[PBE+D3] β-quartz silicon dioxide: ΔE relative to C2/c = 6.75 meV atom⁻¹
[r2SCAN meta-GGA] Na2Mn2PAs (space group P4mm), spins alternating (001) planes: net magnetization = 0.00 μB per atom
[MACE-MPA-0 (machine-learned potential)] scandium orthoaluminate (ScAlO3) (space group C2/m): polycrystalline shear modulus in the Voigt-Reuss-Hill approximation = 80.97 GPa, VRH Young's modulus = 207.9 GPa, ν_H = 0.284, speed of sound (longitudinal, polycrystalline) = 8.821 km/s, v_t (polycrystal) = 4.847 km/s, Debye temperature from elastic constants = 711.5 K; vs measured: ScAlO3 (Pnma): transverse speed of sound 4.86 km/s (polycrystal, bulk density 4.15 g/cm3); ScAlO3 (perovskite, Pnma): shear modulus 140 GPa (isotropic aggregate value), longitudinal speed of sound 10.08 km/s (isotropic aggregate value)
[GGA-PBEsol] MoSnO5 (space group Pmn21): volume per atom = 14.0 Å^3/atom
[GGA-PBE] Cs2Ge2Cl3I3 (space group P-4m2): lowest optical phonon frequency at Γ (imaginary shown as negative) = -181.0 cm⁻¹
[SevenNet-l3i5 (machine-learned potential)] titanium orthosilicate (TiSiO4) (space group Cmmm): polycrystalline shear modulus in the Voigt-Reuss-Hill approximation = 134.2 GPa, VRH Young's modulus = 335.2 GPa, ν_H = 0.249, speed of sound (longitudinal, polycrystalline) = 9.834 km/s, v_t (polycrystal) = 5.687 km/s, Debye temperature from elastic constants = 892.6 K
[GGA-PBE] MnHg2Pb2 (space group Fmmm): net magnetization = 0.53 μB per atom
[MACE-MPA-0 (machine-learned potential)] Ti3Sr2BaO9 (space group Cmmm) (remark: without LO-TO splitting): top zone-centre optical mode = 763 cm⁻¹
[GGA-PBEsol] CrMnPGe (space group Cm) (remark: doubtful): a-axis lattice constant = 5.064 angstrom, unit cell dimension b = 2.923 angstrom, c = 6.720 angstrom, mass per unit volume = 7.030 g cm⁻³, average nearest-neighbor distance = 2.319 angstrom, angle β between the conventional lattice vectors a and c = 90.21 °
[GGA-PBE] HgGeN2 (space group P3m1) (remark: doubtful): mean density of states in a window of roughly ±0.2 eV centred on E_F = 0.148 states/eV per atom
[GGA-PBE] LiFeAs (space group P4/nmm), spins ferromagnetic: a-axis lattice constant = 3.780 angstrom, c = 6.122 angstrom, mass per unit volume = 5.230 g cm⁻³, average nearest-neighbor distance = 2.460 angstrom; vs measured: LiFeAs (tetragonal, P4/nmm): a = 3.772, c = 6.357 Å
[PET-OMAD-S (machine-learned potential)] NaLiSiH6 (space group F-43m), +1% uniaxial strain along [111]: lowest optical phonon frequency at Γ (imaginary shown as negative) = -152.4 cm⁻¹
[PBE+U] FeTl2KF6 (space group Fm-3m): volume per atom = 18.4 Å^3/atom
[HSEsol] NaLiH2 (space group P4/mmm), +1% biaxial strain in the (001) plane: theoretical E_gap = 4.56 eV
[DFT-LDA] Ni3Co3Fe2 (space group Pmc21): mean density of states in a window of roughly ±0.4 eV centred on E_F = 1.014 states/eV per atom, spin polarization around the Fermi energy = -30.48 %, maximum spin magnetic moment on a single atom = 2.632 Bohr magnetons
[HSE06@PBE] lithium bismuthate (LiBiO3) (space group R-3): theoretical E_gap = 2.47 eV; vs measured: LiBiO3 (Pccn): optical gap 1.8 eV (diffuse reflectance)